Compound & Symmetry & System & Theory & Remark & Result \\
\hline
amorphous oxide of In and Zn in the atomic ratio 2:1 & - & In atom (with a share of the trapped electrons; neighbours O at 2.14, 2.18, 2.21 and 2.33 Å; nearest metal In at 2.94 Å; 1.91 Å from the defect) at an O vacancy (charge 0; the missing O was bonded to 2 In and 1 Zn; nearest metals In at 1.5 Å, In at 1.9 Å, Zn at 2.1 Å, Zn at 3.6 Å and In at 3.6 Å) & LAK on r²SCAN geometries & such values missed their lab check, which had only other elements; a learned potential made the glass; includes a lasting rearrangement of the glass & quadrupole coupling C_Q of ¹¹⁵In -280 MHz; field-gradient asymmetry η 0.18 \\
cleavage of the Co(CF$_3$)(CO)$_2$–CO bond in gas-phase Co(CF$_3$)(CO)$_3$ & - & - & ωB97M-V//ωB97X-D3(BJ) & not checked against measurements; a ground state's spin is unsure & bond dissociation energy at 0 K 0.81 eV \\
CuAu-I ordered In$_{0.5}$Ga$_{0.5}$As & P$\bar{4}$m2 & $\mathrm{H_{i}}$-$\mathrm{V_{In}}$ complex, In and Ga in alternate (001) planes (the real alloy is mostly random), charge -2, Cs symmetry, local vibrational mode: the 2nd highest of 3, a bend or wag of H across its bond to As & r2SCAN & - & share of the mode's kinetic energy (on the defect's H) 0.97; angle of the motion from the c axis (for the defect's H) 90 degrees \\
the aqueous cleavage of the Ge-Ge bond of GeH2(OH)-GeH3 (a cluster model of germanium) by HF2⁻ with NH4⁺ & - & 3 further explicit waters, etchant at 1 mol/L, its parts already together, an alternative to the lowest path found, associative path & ωB97M-V/C-PCM//B3LYP-D4 & this method missed its lab check; rough, as a constrained structure stands in for a saddle; ωB97M-V's barriers for Ge and SiGe are far above those from measured etch rates & Gibbs energy barrier at 25 °C (largest rise from the reactants or any minimum reached first) 135.1 kJ/mol \\
aqueous conversion of [Sb(C2H3O2)2(OH)(H2O)] (seesaw, singlet, ligand bound by 2 carboxyl O) to [Sb(C2H3O2)2(OH)] (seesaw, singlet, ligand bound by 3 carboxyl O) & - & balanced by liquid water; ligand, in any protonation state: acetate & r²SCAN-D4/SMD//B3LYP-D4 with no outer waters & not checked against measurements & standard Gibbs energy change at 25 °C -14.9 kJ/mol \\
polar orthorhombic (Pca21) ZrO2 with La on 6.25% of the cation sites and Ta on 6.25% of the cation sites & - & (001) film at 0% biaxial strain, one quasi-random Zr28La2Ta2O64 cell, uniform polarization reversal with oxygen crossing the cation planes, through Pbcm & r²SCAN+rVV10 & - & volume per cation site (at the transition state) 33.80 Å³; calculated band gap (at the transition state) 4.13 eV \\
Si–N bond cleavage by aqueous HF$_2$⁻ in the silicon nitride cluster model Si(NH$_2$)$_3$-NH$_2$ & - & no explicit water beyond the model, etchant concentration 1 mol·L⁻¹, secondary associative path (not the lowest found) & LC-ωPBE-D3(BJ)/SMD//B3LYP-D4 & this method missed its lab check; with so few waters the barrier may be far off; ωB97M-V's Si-N barriers are far below those from measured etch rates & Gibbs energy barrier at 25 °C (largest rise from the reactants or any minimum reached first) 71.6 kJ/mol \\
adsorbed Cl atom on Si-terminated tetragonal WSi$_2$(112) in the presence of preadsorbed O (7.2 atoms nm⁻²) & - & surface cell area 1.24 nm² & rev-vdW-DF2 & the surface itself rearranges; the layer rearranges into a lower form than its reference; the layer has a lower arrangement that the search missed; the search may have missed a lower arrangement of the layer; may include a further rebuilding of the surface & net Bader charge on the adsorbate -0.74 e; work function change on adsorption 0.25 eV; highest harmonic wavenumber of the adsorbate 332 cm-1 \\
amorphous In$_3$GaZn$_2$O$_8$ with an amorphous HfO$_2$ overlayer & - & added O atom (bonded to 2 Zn at 1.98 to 2.01 Å and 2 In at 2.13 to 2.29 Å; 0.8 Å into the amorphous In3GaZn2O8 from the interface) at interstitial O (charge -2; 0.8 Å into the amorphous In3GaZn2O8 from the interface) in a stack & HSE06 & one small model of the interface; includes a wider rearrangement of the stack & intrinsic-atomic-orbital (IAO) charge of O (ground state) -1.09 e \\
Ga replacing Si near the interface of Si$_3$N$_4$ on the polar GaN surfaces & - & Si$_3$N$_4$/GaN interface #1 (Ga-polar, (0001)), 5.6 Å on the amorphous Si$_3$N$_4$ side, bonded to 4 N & TASK & one site in one model; a metastable level in HSE06; the glass itself may hold the carrier; the same calculation in HSE06 missed its lab check & transition level above valence band of GaN (0/-1) 0.99 eV \\
La$_2$O$_3$ glass & - & reaction La-O + HBr → La-Br + H-O of one molecule with one La-O bond, for one 2.53 Å bond chosen for a low-energy transition state, attacked La bonded to 6 O, leaving O bonded to 4 La at 98°, 106° and 139° to that bond & PBE0-D3(BJ) on r²SCAN+rVV10 geometries & a learned potential made the glass; the molecule falls apart with no barrier; the attacked bond doesn't fully break & calculated gap of the cell at Γ (in the product) 5.70 eV \\
amorphous In-Ga oxide (In:Ga = 1:5) & - & Ga atom (bonded to 4 O; 3.80 Å from the defect) at an O vacancy (charge 0; the missing O was bonded to 3 Ga; nearest metals Ga at 1.4 Å, Ga at 1.8 Å, Ga at 2.2 Å, Ga at 3.4 Å and Ga at 3.4 Å) & r2SCAN & such values missed their lab check; a learned potential made the glass & quadrupole coupling C_Q of ⁷¹Ga 28.7 MHz; field-gradient asymmetry η 0.69 \\
shorted MIM capacitor with a wurtzite Al$_{0.75}$Y$_{0.25}$N(0001) dielectric and Ni(111) electrodes & - & single-domain film of 8 cation layers, minority cations ordered in zigzag chains, sharp interfaces, fcc Ni electrodes strained to the film lattice & HSE06 band edges on the r²SCAN+rVV10 line-up & this method missed its lab check & electron barrier (interface that the polarization points away from) 1.54 eV; electron barrier (interface that the polarization points toward) 1.97 eV; hole barrier (interface that the polarization points away from) 2.48 eV; hole barrier (interface that the polarization points toward) 2.06 eV \\
gaseous CoH(CH3)(CO)3 & - & - & ωB97M-V//ωB97X-D3(BJ) & a species has a lower, rearranged form & ground-state spin multiplicity 2 \\
pristine Ag(111) & - & ordered monolayer of C6H6O (R-OH → RO* + ½ H2, R = phenyl), 3.97 molecules/nm², 2 per cell & BEEF-vdW on rev-vdW-DF2 geometries & this kind of calculation missed its lab check; such changes were mostly too negative & change in work function on coating 0.16 eV \\
bare Pt(111) surface & - & band of the Mo-O stretch of O bonded to Mo (one mode per cell) at the reacting site after the step MoO2Cl2 → MoOCl2* + O*, cell area 1.1 nm² & rev-vdW-DF2 & the product may have lower forms & mean length of the stretching bonds 1.679 Å \\
pristine Ir(111) & - & surface Ir atom (bonded to 9 Ir, and to I of the adsorbate; level with the adsorbate-free surface's top heavy atom; one of 5 alike) beside intact adsorbed TiI4, at a coverage of 0.98/nm² & r²SCAN+rVV10 & partly dissociated, with a bond stretched by over 18%; at best metastable, as a reacted form is lower & shortest bond length Ir-Ir 2.68 Å; longest bond length Ir-Ir 2.75 Å; bond length Ir-I (to the adsorbate) 2.72 Å \\
HfAl$_2$O$_5$ glass & - & one Ar atom, guest stationary in the most stable position of one cell, its centre 2.03 Å from the nearest atom of the empty glass, nearest guest–host pair Ar–O at 2.67 Å & r²SCAN+rVV10 & a learned potential made the glass; bonds of the glass change & Bader charge of Ar -0.05 e; largest displacement of an atom of the glass 1.94 Å; strain energy of the glass 0.42 eV; strain energy that stays once the gas is removed 0.11 eV \\
oxygen vacancy near the Al$_2$O$_3$/In$_{0.5}$Ga$_{0.5}$As(110) interface & - & 4.2 Å into the amorphous Al2O3 from interface 2, the lower (110) face of In0.5Ga0.5As against Al2O3, at a site bonded to 3 Al & TASK & one site in one model; includes a wider rearrangement of the stack; a lower structure may be missing; the same calculation in HSE06 missed its lab check & transition level above valence band of In0.5Ga0.5As (+2/0) 0.66 eV \\
m-HfO$_2$ & - & $\mathrm{O_{i}}$-$\mathrm{H_{i}}$ complex, μ$_{tot}$(q = +1) = 0 μB, μ$_{tot}$(q = 0) = 1 μB, q = 0 in a metastable atomic configuration & r2SCAN & one charge is never the lowest (negative U); this method missed its lab check & transition level above valence band (+1/0) 1.58 eV; transition level below conduction band (+1/0) 3.01 eV \\
reaction Rh(hfac)(a) → Rh(a) + hfac(a) on Rh(100) & - & hfac: hexafluoroacetylacetonate & harmonic transition-state theory on optB88-vdW//rev-vdW-DF2 & the same calculation in rev-vdW-DF2 missed its lab check on barriers; a bond is so stretched that an adsorbate may be little more than its pieces & log10 of the forward rate constant in s⁻¹ (200 °C) 8.9; log10 of the forward rate constant in s⁻¹ (300 °C) 9.5; log10 of the forward rate constant in s⁻¹ (400 °C) 9.9 \\
AbbA BaaB-stacked GaSe-type Ga$_2$SSe bilayer, upper layer Se-Ga-Ga-S and lower layer S-Ga-Ga-Se from the bottom & - & stacking order: bottom → top, anions: uppercase & rev-vdW-DF2 & not checked against measurements & valence band maximum relative to the vacuum above -6.035 eV; conduction band minimum relative to the vacuum above -4.408 eV \\
BF$_3$/β-Si$_3$N$_4$(0001) (clean surface) & - & coverage 0.67 per nm², reacted: split into BF2 (on N and Si) and F (on Si), 1 B-F bond opened & ωB97M-V//r²SCAN+rVV10 & not checked against measurements; the surface is metastable, as it has a lower form; other products may be lower & reactive adsorption energy from the gas (negative if exothermic) -4.38 eV \\
clean TiC(100) surface & - & ordered monolayer of the thiol C10H5F17S (R-SH → RS* + ½ H2, R = 1H,1H,2H,2H-perfluorodecyl) & r²SCAN+rVV10 on rev-vdW-DF2 geometries & not checked against measurements; a small difference, which magnifies errors & reaction energy per added molecule (on going from 2.68 to 3.06 per nm², negative if favourable) -0.7 eV; reaction energy per added molecule (on going from 3.06 to 3.57 per nm², negative if favourable) -1.6 eV \\
elementary step AlH$_2$(acac)(ads) → AlH$_2$(ads) + acac(ads) on NiAl(100) with Al termination & - & acac: acetylacetonate & RPBE//rev-vdW-DF2 & this method puts whole depositions too far uphill; a bond is so stretched that an adsorbate may be little more than its pieces & reaction energy (each species adsorbed separately) 0.09 eV \\
a-In-Sn-Zn-O (In:Sn:Zn = 1:1:1) containing an H_i defect & - & model 3 (150 atoms/cell) & DD-PBE0 + transition-state theory with r²SCAN prefactors & a learned potential made the glass; the activation energy is too high, to judge by measurements on In-Ga-Zn oxides & log10 of the defect's diffusivity in cm²/s (at 300 °C, Fermi level at the conduction band minimum, with trapping at charge -1) -11.9 \\
HfSiO$_4$ & I4$_1$/amd & $\mathrm{H_{i}}$-$\mathrm{P_{Si}}$ complex, charge -1, spin 1/2, about C1 symmetry, nucleus: P with 1 H at 1.40 Å and 4 O at 1.69 to 1.78 Å, part of the defect and with the most spin & DD-PBE0 on HSE06 geometries & this charge is never the stable one & net spin on the atom (in its Voronoi cell) 0.444 electrons \\
gaseous PtO3 & - & name: platinum trioxide & binary-encounter-Bethe (BEB) theory on Hartree-Fock orbitals with an ωB97M-V threshold & not checked against measurements; its ionization threshold is unsure & total electron-impact ionization cross section at 12 eV 0.0998 Å²; total electron-impact ionization cross section at 15 eV 0.465 Å² \\
bare Mo(110) surface & - & band of the antisymmetric Si-F stretch of F bonded to Mo and Si (one mode per cell) at the reacting site before the step F* + SiF3* → SiF4 (earlier: SiF4 dissociates at its bond to F), cell area 1.1 nm² & rev-vdW-DF2 & not checked against measurements & infrared intensity (per cell, field normal to the surface) 4.2 km/mol \\
the reaction Ru(CO)4* → Ru(CO)3* + CO* on Al/Ru-terminated RuAl(110) & - & - & harmonic transition-state theory on optB88-vdW//rev-vdW-DF2 & the same calculation in rev-vdW-DF2 missed its lab check on barriers; the barrier may be far too high, as the path may not begin at the reactant's lowest pose; it probably has a faster way to split; the saddle is mainly another motion than the bond's breaking; further bonds break past the saddle & log10 of the backward rate constant in s⁻¹ (300 °C, per site at unit coverages) 9.9; log10 of the reaction probability per collision from the gas (300 °C) 0.0 \\
Ta3N5 & Cmcm & Ce on Ta's site, on the 4c site with 6 N neighbours at a mean 2.08 Å & r2SCAN & this charge state isn't settled & local moment on the Ce atom (charge +2, in its PAW sphere) 0.00 μB \\
OH-terminated α-cristobalite SiO$_2$(101) with 4.9 single Si-OH groups per nm² & - & band of the Si-O stretch of O bonded to Hf and Si (mixed with the Hf-O stretch of O bonded to Hf and Si; one mode per cell) at the reacting site before the step Hf-O-H* + ZnEt2 → Hf-O-ZnEt* + C2H6 (earlier: HfCl4 binds at O-H and loses Cl as HCl, then H2O replaces the grafted group's Cl with OH, releasing HCl (three times)), cell area 1.6 nm² & PBEsol & not checked against measurements; rough, from few k-points & infrared intensity (per cell, summed over both in-plane directions) 31 km/mol \\